Computed values

PET-OMat-S+D3(BJ) (machine-learned potential) predicts that orthorhombic Cd4HgS3Se2 in No. 44 has a B0 of 54 GPa.